HSE06 on r2SCAN+rVV10 geometries run on AbBcBbA BcCaCcB-stacked bilayer MoSi₂N₄ with parallel layer orientation, P = 8 GPa along the layer normal, ABC notation starting at the bottom, uppercase for anion sites (remark: not checked against measurements) finished: energy of the valence band top at the Gamma point measured from the vacuum level above = -5.334 eV, layer 1 contribution to the VBM (layers counted from the bottom) = 97 %, layer 2 contribution to the VBM (layers counted from the bottom) = 3 %, conduction band edge at K with respect to the vacuum level above the slab = -3.419 eV, contribution of layer 1 from the bottom to the conduction band minimum = 0.00 %, contribution of layer 2 from the bottom to the conduction band minimum = 100 %
r2SCAN+rVV10 run on bilayer of GaSe-type GaInS2 (S-In-Ga-S from the bottom) on ZrS2 in AbC BccB stacking, bottom-up stacking notation, uppercase anions, strained into a commensurate 1×1 cell (remark: not checked against measurements) finished: E_VBM − E_vac (top-side vacuum, k at 0.24 of Γ→K) = -6.285 eV, layer 1 contribution to the VBM (layers counted from the bottom) = 26 %, layer 2 contribution to the VBM (layers counted from the bottom) = 74 %, EC(M) − E_vac,top = -4.853 eV, contribution of layer 1 from the bottom to the conduction band minimum = 99 %, contribution of layer 2 from the bottom to the conduction band minimum = 1 %
PBEsol with spin-orbit coupling run on α-In₂Se₃-type monolayer of AlInS₃ (S-Al-S-In-S from the bottom), polar form = fourfold metal below, reversed form = fourfold metal above, evaluated at the polar form's lattice (remark: not checked against measurements) finished: valence-band maximum (VBM) at K vs. vacuum above the slab = -5.558 eV, zone-center conduction-band minimum (CBM) measured from the upper-surface vacuum level = -3.920 eV
rev-vdW-DF2 run on SnS₂ monolayer supported on a polar α-In₂Se₃-like Al₂Se₃ monolayer, 1×1 polar layer strained to the 1×1 SnS₂ lattice, with its polarization and tetrahedrally coordinated side toward the overlayer (remark: not checked against measurements; rough, as the gap is nearly or fully closed) finished: vacuum-aligned VBM (upper-side vacuum) = -5.468 eV, CBM energy referenced to the top-surface vacuum level = -5.476 eV
DFT-LDA run on AcBbA BcCaB-stacked bilayer In₂S₃ (α-In₂Se₃ structure) with the tetrahedral sides facing each other, biaxial strain of -2%, stacking sequence read from the bottom up, capital letters denote anions (remark: not checked against measurements; a layer's own planes slip at some shifts, so it may keep its form only by symmetry) finished: vacuum-aligned VBM (upper-side vacuum) = -7.042 eV, CBM energy referenced to the top-surface vacuum level = -6.108 eV
r2SCAN+rVV10 run on GaS multilayer of 4 layers stacked AbbA-CaaC-BccB-CbbC, sites labeled bottom to top, uppercase for anions and lowercase for cations (remark: not checked against measurements) finished: E_VBM − E_vac (top-side vacuum, k at 0.03 of Γ→K) = -5.961 eV, layer 1 contribution to the VBM (layers counted from the bottom) = 14 %, layer 2 contribution to the VBM (layers counted from the bottom) = 38 %, layer 3 contribution to the VBM (layers counted from the bottom) = 35 %, layer 4 contribution to the VBM (layers counted from the bottom) = 12 %, EC(M) − E_vac,top = -3.886 eV
HSE06 on r2SCAN+rVV10 geometries run on α-In₂Se₃-type monolayer Al₂SSe₂ (Se-Al-S-Al-Se, bottom to top), relaxed from a polar seed structure with metal-anion tetrahedra below and octahedra above (remark: not checked against measurements) finished: energy of the valence band top at the Gamma point measured from the vacuum level above = -7.128 eV, EC(M) − E_vac,top = -4.698 eV
r2SCAN+rVV10 run on single-layer GaS covered by an antiparallel MgCl₂ monolayer in the AbbA BaC arrangement, bottom-up stacking notation, uppercase anions, strained into a commensurate 1×1 cell (remark: not checked against measurements) finished: E_VBM − E_vac (top-side vacuum, k at 0.25 of Γ→K) = -6.360 eV, layer 1 contribution to the VBM (layers counted from the bottom) = 98 %, layer 2 contribution to the VBM (layers counted from the bottom) = 2 %, EC(M) − E_vac,top = -3.633 eV, contribution of layer 1 from the bottom to the conduction band minimum = 100 %, contribution of layer 2 from the bottom to the conduction band minimum = 0.00 %
r2SCAN+rVV10 run on an α-In2Se3-type monolayer of In2Se2Te (Se-In-Se-In-Te from the bottom), relaxed from a polar start, fourfold metal below and sixfold above (remark: not checked against measurements; rough, as the gap is nearly or fully closed; another form is lower than the polar one) finished: energy of the valence band top at the Gamma point measured from the vacuum level above = -5.560 eV, zone-center conduction-band minimum (CBM) measured from the upper-surface vacuum level = -5.421 eV
r2SCAN+rVV10 run on a bilayer of MoSiGeN4 (N-Si-N-Mo-N-Ge-N from the bottom) on MoSiGeN4 (N-Ge-N-Mo-N-Si-N from the bottom) in AbBcBbA BcCaCcB stacking, sites lettered from the bottom, anions in capitals (remark: not checked against measurements) finished: energy of the valence band top at the Gamma point measured from the vacuum level above = -5.643 eV, layer 1 contribution to the VBM (layers counted from the bottom) = 95 %, layer 2 contribution to the VBM (layers counted from the bottom) = 5 %, conduction band edge at K with respect to the vacuum level above the slab = -4.335 eV, contribution of layer 1 from the bottom to the conduction band minimum = 0.00 %, contribution of layer 2 from the bottom to the conduction band minimum = 100 %
rev-vdW-DF2 with spin-orbit coupling run on a 6-layer stack of WSe2 in AbA BcB CaC AbA CaC AbA stacking, sites lettered from the bottom, anions in capitals (remark: not checked against measurements) finished: energy of the valence band top at the Gamma point measured from the vacuum level above = -5.059 eV, layer 1 contribution to the VBM (layers counted from the bottom) = 0.00 %, layer 2 contribution to the VBM (layers counted from the bottom) = 5 %, layer 3 contribution to the VBM (layers counted from the bottom) = 23 %, layer 4 contribution to the VBM (layers counted from the bottom) = 41 %, layer 5 contribution to the VBM (layers counted from the bottom) = 26 %
optB86b-vdW run on antiparallel MgCl₂/PtSe₂ heterobilayer with AbC AcB stacking (MgCl₂ on top), bottom-up stacking notation, uppercase anions, strained into a commensurate 1×1 cell (remark: not checked against measurements) finished: vacuum-aligned VBM (upper-side vacuum) = -5.552 eV, CBM energy referenced to the top-surface vacuum level = -4.252 eV
optB86b-vdW run on a parallel bilayer of MgCl2 on HfS2 in AbC AbC stacking, sites lettered from the bottom, anions in capitals, strained to a common lattice (remark: not checked against measurements) finished: vacuum-aligned VBM (upper-side vacuum) = -6.392 eV, CBM energy referenced to the top-surface vacuum level = -5.198 eV
DFT-LDA run on bilayer of H-MoSeTe (Se-Mo-Te from the bottom) in AbA CaC stacking, sites labeled bottom to top, uppercase for anions and lowercase for cations (remark: not checked against measurements) finished: vacuum-aligned VBM (upper-side vacuum) = -4.444 eV, CBM energy referenced to the top-surface vacuum level = -3.680 eV
HSE06 on r2SCAN+rVV10 geometries run on SnSSe/GaSe van der Waals bilayer in AbbA BaC stacking, upper SnSSe layer with Se facing GaSe, S facing vacuum and Sn in between, bottom-up stacking notation, uppercase anions, strained into a commensurate 1×1 cell (remark: not checked against measurements) finished: E_VBM − E_vac (top-side vacuum, k at 0.21 of Γ→K) = -6.573 eV, layer 1 contribution to the VBM (layers counted from the bottom) = 89 %, layer 2 contribution to the VBM (layers counted from the bottom) = 11 %, EC(M) − E_vac,top = -5.231 eV, contribution of layer 1 from the bottom to the conduction band minimum = 2 %, contribution of layer 2 from the bottom to the conduction band minimum = 98 %
r2SCAN+rVV10 run on a bilayer of H-WSeTe (Se-W-Te from the bottom) in AbA BaB stacking, sites lettered from the bottom, anions in capitals (remark: not checked against measurements) finished: valence-band maximum (VBM) at K vs. vacuum above the slab = -4.135 eV, layer 1 contribution to the VBM (layers counted from the bottom) = 99 %, layer 2 contribution to the VBM (layers counted from the bottom) = 1 %, conduction band edge at K with respect to the vacuum level above the slab = -3.300 eV, contribution of layer 1 from the bottom to the conduction band minimum = 0.00 %, contribution of layer 2 from the bottom to the conduction band minimum = 100 %